Relaxed structures from a DFT study of NaCl (Fm-3m); in shear on (111) along [11-2]

They can include metastable forms, forms that only their symmetry keeps from distorting, and reference structures, such as a clean host or a free molecule. Many lattices were held, and may come from another functional.

The crystal (NaCl), relaxed in r2SCAN with its shear strain held at 1.4% and its other strains free:
{"group": "C2/m", "cell": {"a": 6.83, "b": 3.95, "c": 3.988, "beta": 125.38}, "sites": [["Cl", "2d", 0, 0.5, 0.5], ["Na", "2a", 0, 0, 0]]}

The crystal (NaCl), relaxed in r2SCAN with its shear strain held at 3.5% and its other strains free:
{"group": "C2/m", "cell": {"a": 6.799, "b": 3.939, "c": 4.036, "beta": 125.64}, "sites": [["Cl", "2d", 0, 0.5, 0.5], ["Na", "2a", 0, 0, 0]]}

The crystal (NaCl), relaxed in r2SCAN with its shear strain held at 7% and its other strains free:
{"group": "C2/m", "cell": {"a": 6.762, "b": 3.919, "c": 4.121, "beta": 126.18}, "sites": [["Cl", "2d", 0, 0.5, 0.5], ["Na", "2a", 0, 0, 0]]}

The crystal (NaCl), relaxed in r2SCAN with its shear strain held at 10.5% and its other strains free:
{"group": "C2/m", "cell": {"a": 6.75, "b": 3.892, "c": 4.215, "beta": 126.94}, "sites": [["Cl", "2d", 0, 0.5, 0.5], ["Na", "2a", 0, 0, 0]]}

The crystal (NaCl), relaxed in r2SCAN with its shear strain held at 14% and its other strains free:
{"group": "C2/m", "cell": {"a": 6.759, "b": 3.871, "c": 4.315, "beta": 127.85}, "sites": [["Cl", "2d", 0, 0.5, 0.5], ["Na", "2a", 0, 0, 0]]}

The crystal (NaCl), relaxed in r2SCAN with its shear strain held at 17.5% and its other strains free:
{"group": "C2/m", "cell": {"a": 6.782, "b": 3.855, "c": 4.421, "beta": 128.8}, "sites": [["Cl", "2d", 0, 0.5, 0.5], ["Na", "2a", 0, 0, 0]]}

The crystal (NaCl), relaxed in r2SCAN with its shear strain held at 21% and its other strains free:
{"group": "C2/m", "cell": {"a": 6.826, "b": 3.841, "c": 4.532, "beta": 129.87}, "sites": [["Cl", "2d", 0, 0.5, 0.5], ["Na", "2a", 0, 0, 0]]}

The crystal (NaCl), relaxed in r2SCAN with its shear strain held at 24.5% and its other strains free:
{"group": "C2/m", "cell": {"a": 6.881, "b": 3.829, "c": 4.646, "beta": 130.97}, "sites": [["Cl", "2d", 0, 0.5, 0.5], ["Na", "2a", 0, 0, 0]]}

The crystal (NaCl), relaxed in r2SCAN with its shear strain held at 28% and its other strains free:
{"group": "C2/m", "cell": {"a": 6.952, "b": 3.82, "c": 4.763, "beta": 132.11}, "sites": [["Cl", "2d", 0, 0.5, 0.5], ["Na", "2a", 0, 0, 0]]}

The crystal (NaCl), relaxed in r2SCAN with its shear strain held at 31.5% and its other strains free:
{"group": "C2/m", "cell": {"a": 7.037, "b": 3.82, "c": 4.885, "beta": 133.23}, "sites": [["Cl", "2d", 0, 0.5, 0.5], ["Na", "2a", 0, 0, 0]]}

The crystal (NaCl), relaxed in r2SCAN with its shear strain held at 35% and its other strains free:
{"group": "C2/m", "cell": {"a": 7.124, "b": 3.823, "c": 5.008, "beta": 134.3}, "sites": [["Cl", "2d", 0, 0.5, 0.5], ["Na", "2a", 0, 0, 0]]}

The crystal (NaCl), relaxed in r2SCAN with its shear strain held at 38.5% and its other strains free:
{"group": "C2/m", "cell": {"a": 7.205, "b": 3.829, "c": 5.072, "beta": 134.56}, "sites": [["Cl", "2c", 0, 0, 0.5], ["Na", "2a", 0, 0, 0]]}

The crystal (NaCl), relaxed in r2SCAN with its shear strain held at 45.5% and its other strains free:
{"group": "C2/m", "cell": {"a": 7.282, "b": 3.857, "c": 5.034, "beta": 132.25}, "sites": [["Cl", "2c", 0, 0, 0.5], ["Na", "2a", 0, 0, 0]]}

The crystal (NaCl), relaxed in r2SCAN with its shear strain held at 49% and its other strains free:
{"group": "C2/m", "cell": {"a": 7.331, "b": 3.885, "c": 5.02, "beta": 131.15}, "sites": [["Cl", "2c", 0, 0, 0.5], ["Na", "2a", 0, 0, 0]]}

The crystal (NaCl), relaxed in r2SCAN with its shear strain held at 42% and its other strains free:
{"group": "C2/m", "cell": {"a": 7.242, "b": 3.841, "c": 5.051, "beta": 133.41}, "sites": [["Cl", "2c", 0, 0, 0.5], ["Na", "2a", 0, 0, 0]]}

The crystal (NaCl), relaxed in PBEsol with its shear strain held at 1.4% and its other strains free:
{"group": "C2/m", "cell": {"a": 6.845, "b": 3.959, "c": 3.997, "beta": 125.37}, "sites": [["Cl", "2d", 0, 0.5, 0.5], ["Na", "2a", 0, 0, 0]]}

The crystal (NaCl), relaxed in PBEsol with its shear strain held at 3.5% and its other strains free:
{"group": "C2/m", "cell": {"a": 6.813, "b": 3.945, "c": 4.045, "beta": 125.62}, "sites": [["Cl", "2d", 0, 0.5, 0.5], ["Na", "2a", 0, 0, 0]]}

The crystal (NaCl), relaxed in PBEsol with its shear strain held at 7% and its other strains free:
{"group": "C2/m", "cell": {"a": 6.778, "b": 3.922, "c": 4.13, "beta": 126.19}, "sites": [["Cl", "2d", 0, 0.5, 0.5], ["Na", "2a", 0, 0, 0]]}

The crystal (NaCl), relaxed in PBEsol with its shear strain held at 10.5% and its other strains free:
{"group": "C2/m", "cell": {"a": 6.767, "b": 3.897, "c": 4.225, "beta": 126.95}, "sites": [["Cl", "2d", 0, 0.5, 0.5], ["Na", "2a", 0, 0, 0]]}

The crystal (NaCl), relaxed in PBEsol with its shear strain held at 14% and its other strains free:
{"group": "C2/m", "cell": {"a": 6.773, "b": 3.877, "c": 4.325, "beta": 127.83}, "sites": [["Cl", "2d", 0, 0.5, 0.5], ["Na", "2a", 0, 0, 0]]}

The crystal (NaCl), relaxed in PBEsol with its shear strain held at 17.5% and its other strains free:
{"group": "C2/m", "cell": {"a": 6.802, "b": 3.855, "c": 4.432, "beta": 128.85}, "sites": [["Cl", "2d", 0, 0.5, 0.5], ["Na", "2a", 0, 0, 0]]}

The crystal (NaCl), relaxed in PBEsol with its shear strain held at 21% and its other strains free:
{"group": "C2/m", "cell": {"a": 6.84, "b": 3.84, "c": 4.541, "beta": 129.88}, "sites": [["Cl", "2d", 0, 0.5, 0.5], ["Na", "2a", 0, 0, 0]]}

The crystal (NaCl), relaxed in PBEsol with its shear strain held at 24.5% and its other strains free:
{"group": "C2/m", "cell": {"a": 6.898, "b": 3.826, "c": 4.656, "beta": 130.99}, "sites": [["Cl", "2d", 0, 0.5, 0.5], ["Na", "2a", 0, 0, 0]]}

The crystal (NaCl), relaxed in PBEsol with its shear strain held at 28% and its other strains free:
{"group": "C2/m", "cell": {"a": 6.962, "b": 3.823, "c": 4.771, "beta": 132.1}, "sites": [["Cl", "2d", 0, 0.5, 0.5], ["Na", "2a", 0, 0, 0]]}

The crystal (NaCl), relaxed in PBEsol with its shear strain held at 31.5% and its other strains free:
{"group": "C2/m", "cell": {"a": 7.04, "b": 3.821, "c": 4.891, "beta": 133.21}, "sites": [["Cl", "2d", 0, 0.5, 0.5], ["Na", "2a", 0, 0, 0]]}

The crystal (NaCl), relaxed in PBEsol with its shear strain held at 35% and its other strains free:
{"group": "C2/m", "cell": {"a": 7.138, "b": 3.821, "c": 5.016, "beta": 134.36}, "sites": [["Cl", "2d", 0, 0.5, 0.5], ["Na", "2a", 0, 0, 0]]}

The crystal (NaCl), relaxed in PBEsol with its shear strain held at 38.5% and its other strains free:
{"group": "C2/m", "cell": {"a": 7.211, "b": 3.828, "c": 5.079, "beta": 134.51}, "sites": [["Cl", "2c", 0, 0, 0.5], ["Na", "2a", 0, 0, 0]]}

The crystal (NaCl), relaxed in PBEsol with its shear strain held at 45.5% and its other strains free:
{"group": "C2/m", "cell": {"a": 7.295, "b": 3.863, "c": 5.038, "beta": 132.28}, "sites": [["Cl", "2c", 0, 0, 0.5], ["Na", "2a", 0, 0, 0]]}

The crystal (NaCl), relaxed in PBEsol with its shear strain held at 49% and its other strains free:
{"group": "C2/m", "cell": {"a": 7.341, "b": 3.889, "c": 5.022, "beta": 131.18}, "sites": [["Cl", "2c", 0, 0, 0.5], ["Na", "2a", 0, 0, 0]]}

The crystal (NaCl), relaxed in PBEsol with its shear strain held at 42% and its other strains free:
{"group": "C2/m", "cell": {"a": 7.252, "b": 3.843, "c": 5.055, "beta": 133.41}, "sites": [["Cl", "2c", 0, 0, 0.5], ["Na", "2a", 0, 0, 0]]}

The crystal (NaCl), relaxed in RPBE with its shear strain held at 1.4% and its other strains free:
{"group": "C2/m", "cell": {"a": 7.133, "b": 4.136, "c": 4.163, "beta": 125.45}, "sites": [["Cl", "2d", 0, 0.5, 0.5], ["Na", "2a", 0, 0, 0]]}

The crystal (NaCl), relaxed in RPBE with its shear strain held at 3.5% and its other strains free:
{"group": "C2/m", "cell": {"a": 7.097, "b": 4.134, "c": 4.209, "beta": 125.79}, "sites": [["Cl", "2d", 0, 0.5, 0.5], ["Na", "2a", 0, 0, 0]]}

The crystal (NaCl), relaxed in RPBE with its shear strain held at 7% and its other strains free:
{"group": "C2/m", "cell": {"a": 7.054, "b": 4.131, "c": 4.293, "beta": 126.46}, "sites": [["Cl", "2d", 0, 0.5, 0.5], ["Na", "2a", 0, 0, 0]]}

The crystal (NaCl), relaxed in RPBE with its shear strain held at 10.5% and its other strains free:
{"group": "C2/m", "cell": {"a": 7.035, "b": 4.128, "c": 4.385, "beta": 127.27}, "sites": [["Cl", "2d", 0, 0.5, 0.5], ["Na", "2a", 0, 0, 0]]}

The crystal (NaCl), relaxed in RPBE with its shear strain held at 14% and its other strains free:
{"group": "C2/m", "cell": {"a": 7.038, "b": 4.126, "c": 4.485, "beta": 128.2}, "sites": [["Cl", "2d", 0, 0.5, 0.5], ["Na", "2a", 0, 0, 0]]}

The crystal (NaCl), relaxed in RPBE with its shear strain held at 17.5% and its other strains free:
{"group": "C2/m", "cell": {"a": 7.056, "b": 4.125, "c": 4.59, "beta": 129.19}, "sites": [["Cl", "2d", 0, 0.5, 0.5], ["Na", "2a", 0, 0, 0]]}

The crystal (NaCl), relaxed in RPBE with its shear strain held at 21% and its other strains free:
{"group": "C2/m", "cell": {"a": 7.092, "b": 4.129, "c": 4.701, "beta": 130.23}, "sites": [["Cl", "2d", 0, 0.5, 0.5], ["Na", "2a", 0, 0, 0]]}

The crystal (NaCl), relaxed in RPBE with its shear strain held at 24.5% and its other strains free:
{"group": "C2/m", "cell": {"a": 7.145, "b": 4.137, "c": 4.817, "beta": 131.3}, "sites": [["Cl", "2d", 0, 0.5, 0.5], ["Na", "2a", 0, 0, 0]]}

The crystal (NaCl), relaxed in RPBE with its shear strain held at 28% and its other strains free:
{"group": "C2/m", "cell": {"a": 7.212, "b": 4.148, "c": 4.938, "beta": 132.38}, "sites": [["Cl", "2d", 0, 0.5, 0.5], ["Na", "2a", 0, 0, 0]]}

The crystal (NaCl), relaxed in RPBE with its shear strain held at 26.25% and its other strains free:
{"group": "C2/m", "cell": {"a": 7.176, "b": 4.142, "c": 4.876, "beta": 131.84}, "sites": [["Cl", "2d", 0, 0.5, 0.5], ["Na", "2a", 0, 0, 0]]}

The crystal (NaCl), relaxed in RPBE with its shear strain held at 25.38% and its other strains free:
{"group": "C2/m", "cell": {"a": 7.16, "b": 4.139, "c": 4.847, "beta": 131.57}, "sites": [["Cl", "2d", 0, 0.5, 0.5], ["Na", "2a", 0, 0, 0]]}

The crystal (NaCl), relaxed in RPBE with its shear strain held at 27.12% and its other strains free:
{"group": "C2/m", "cell": {"a": 7.193, "b": 4.145, "c": 4.907, "beta": 132.11}, "sites": [["Cl", "2d", 0, 0.5, 0.5], ["Na", "2a", 0, 0, 0]]}

The crystal (NaCl), relaxed in RPBE with its shear strain held at 31.5% and its other strains free:
{"group": "C2/m", "cell": {"a": 7.287, "b": 4.165, "c": 5.06, "beta": 133.45}, "sites": [["Cl", "2d", 0, 0.5, 0.5], ["Na", "2a", 0, 0, 0]]}

The crystal (NaCl), relaxed in RPBE with its shear strain held at 29.75% and its other strains free:
{"group": "C2/m", "cell": {"a": 7.248, "b": 4.156, "c": 4.998, "beta": 132.92}, "sites": [["Cl", "2d", 0, 0.5, 0.5], ["Na", "2a", 0, 0, 0]]}

The crystal (NaCl), relaxed in RPBE with its shear strain held at 28.88% and its other strains free:
{"group": "C2/m", "cell": {"a": 7.229, "b": 4.152, "c": 4.968, "beta": 132.65}, "sites": [["Cl", "2d", 0, 0.5, 0.5], ["Na", "2a", 0, 0, 0]]}

The crystal (NaCl), relaxed in RPBE with its shear strain held at 30.63% and its other strains free:
{"group": "C2/m", "cell": {"a": 7.267, "b": 4.161, "c": 5.029, "beta": 133.19}, "sites": [["Cl", "2d", 0, 0.5, 0.5], ["Na", "2a", 0, 0, 0]]}

The crystal (NaCl), relaxed in RPBE with its shear strain held at 35% and its other strains free:
{"group": "C2/m", "cell": {"a": 7.374, "b": 4.184, "c": 5.187, "beta": 134.51}, "sites": [["Cl", "2d", 0, 0.5, 0.5], ["Na", "2a", 0, 0, 0]]}

The crystal (NaCl), relaxed in RPBE with its shear strain held at 33.25% and its other strains free:
{"group": "C2/m", "cell": {"a": 7.33, "b": 4.175, "c": 5.123, "beta": 133.99}, "sites": [["Cl", "2d", 0, 0.5, 0.5], ["Na", "2a", 0, 0, 0]]}

The crystal (NaCl), relaxed in RPBE with its shear strain held at 32.37% and its other strains free:
{"group": "C2/m", "cell": {"a": 7.308, "b": 4.17, "c": 5.091, "beta": 133.72}, "sites": [["Cl", "2d", 0, 0.5, 0.5], ["Na", "2a", 0, 0, 0]]}

The crystal (NaCl), relaxed in RPBE with its shear strain held at 34.12% and its other strains free:
{"group": "C2/m", "cell": {"a": 7.352, "b": 4.18, "c": 5.154, "beta": 134.25}, "sites": [["Cl", "2d", 0, 0.5, 0.5], ["Na", "2a", 0, 0, 0]]}

The crystal (NaCl), relaxed in RPBE with its shear strain held at 38.5% and its other strains free:
{"group": "C2/m", "cell": {"a": 7.444, "b": 4.214, "c": 5.231, "beta": 134.43}, "sites": [["Cl", "2c", 0, 0, 0.5], ["Na", "2a", 0, 0, 0]]}

The crystal (NaCl), relaxed in RPBE with its shear strain held at 35.88% and its other strains free:
{"group": "C2/m", "cell": {"a": 7.398, "b": 4.192, "c": 5.218, "beta": 134.78}, "sites": [["Cl", "2d", 0, 0.5, 0.5], ["Na", "2a", 0, 0, 0]]}

The crystal (NaCl), relaxed in RPBE with its shear strain held at 42% and its other strains free:
{"group": "C2/m", "cell": {"a": 7.495, "b": 4.246, "c": 5.208, "beta": 133.4}, "sites": [["Cl", "2c", 0, 0, 0.5], ["Na", "2a", 0, 0, 0]]}

The crystal (NaCl), relaxed in RPBE with its shear strain held at 45.5% and its other strains free:
{"group": "C2/m", "cell": {"a": 7.549, "b": 4.28, "c": 5.187, "beta": 132.38}, "sites": [["Cl", "2c", 0, 0, 0.5], ["Na", "2a", 0, 0, 0]]}

The crystal (NaCl), relaxed in RPBE with its shear strain held at 36.75% and its other strains free:
{"group": "Immm", "cell": {"a": 4.199, "b": 5.244, "c": 5.25}, "sites": [["Cl", "2d", 0, 0.5, 0], ["Na", "2a", 0, 0, 0]]}
